DFT results

Ag₂Cu₂AsO₆ (C2/m) | r²SCAN | total magnetic moment per atom: 0.00 Bohr magnetons per atom
Sr6Ga5 (Immm) | r²SCAN | total magnetic moment per atom: 0.09 Bohr magnetons per atom
KMnCrF₆ (P3̄1c) | r2SCAN+U | total magnetic moment per atom: 0.89 Bohr magnetons per atom
RhPd₁₄Ag (Amm2) | r²SCAN | total magnetic moment per atom: 0.43 Bohr magnetons per atom
CsNaOs2O8 (P-3m1) | r²SCAN | total magnetic moment per atom: 0.00 Bohr magnetons per atom
Sr₂RhTiO₆ (Fm3̄m) | r²SCAN | total magnetic moment per atom: 0.10 Bohr magnetons per atom
CsCrTe2 (R3m) | r2SCAN+rVV10 | total magnetic moment per atom: 0.00 Bohr magnetons per atom
Ti₈Ir₂Ga (C2/m) | r²SCAN | total magnetic moment per atom: 0.00 Bohr magnetons per atom
U₂CuSb₄ (P4̄m2) | r²SCAN | total magnetic moment per atom: 0.00 Bohr magnetons per atom
Ce₂Mn₃Cu₉As₇ (P6̄) | r²SCAN | total magnetic moment per atom: 0.00 Bohr magnetons per atom
SrCoP (P4/nmm) | r2SCAN+rVV10 | total magnetic moment per atom: 0.18 Bohr magnetons per atom
Sn₂NbCl₈ (C2/m) | r2SCAN+rVV10 | total magnetic moment per atom: 0.00 Bohr magnetons per atom
Sr8NiMn2N8 (C2/m) | r²SCAN | total magnetic moment per atom: 0.11 Bohr magnetons per atom
Nb₂VSn (Ama2) | r²SCAN | total magnetic moment per atom: 0.00 Bohr magnetons per atom
CdMnBr₄ (R3̄m) | r2SCAN+U+rVV10 | total magnetic moment per atom: 0.83 Bohr magnetons per atom
Cs₃Cr₂I₉ (P6₃/mmc) | r2SCAN+U+rVV10 | total magnetic moment per atom: 0.00 Bohr magnetons per atom
ZrBr3 (P63/mcm) | r2SCAN+rVV10 | total magnetic moment per atom: 0.00 Bohr magnetons per atom
Na(O₂)₂ (P4/mbm) | r²SCAN | total magnetic moment per atom: 0.00 Bohr magnetons per atom
MnGeSe₃ (R3̄) | r2SCAN+rVV10 | total magnetic moment per atom: 0.80 Bohr magnetons per atom
YSc₃Te₂ (C2/m) | r2SCAN+rVV10 | total magnetic moment per atom: 0.19 Bohr magnetons per atom
Sr₂MnCu₃As₄ (P4̄m2) | r²SCAN | total magnetic moment per atom: 0.00 Bohr magnetons per atom
RbCu₂PuBr₆ (R3̄) | r2SCAN+rVV10 | total magnetic moment per atom: 0.00 Bohr magnetons per atom
CePuRh₂P₂ (P3̄m1) | r²SCAN | total magnetic moment per atom: 0.00 Bohr magnetons per atom
Li₂UPuBr₈ (P2/m) | r2SCAN+U | total magnetic moment per atom: 0.67 Bohr magnetons per atom
Rb2Cu2Mo3O12 (C2/c) | r2SCAN+U | total magnetic moment per atom: 0.00 Bohr magnetons per atom
HfTaMnFe (P4mm) | r²SCAN | total magnetic moment per atom: 0.00 Bohr magnetons per atom
Rb₂Pt₃NpO₁₂ (R3̄m) | r²SCAN | total magnetic moment per atom: 0.17 Bohr magnetons per atom
CeCu5Sn (Pnma) | r²SCAN | total magnetic moment per atom: 0.00 Bohr magnetons per atom
Y₄SnGeN (Cmcm) | r²SCAN | total magnetic moment per atom: 0.07 Bohr magnetons per atom
HfVRhAl (F4̄3m) | r²SCAN | total magnetic moment per atom: 0.75 Bohr magnetons per atom
ordered Cr₂Ga₀.₅Al₀.₅ (Cmmm) | r²SCAN | total magnetic moment per atom: 0.00 Bohr magnetons per atom
Ta₄NbCr (P4/mmm) | r²SCAN | total magnetic moment per atom: 0.12 Bohr magnetons per atom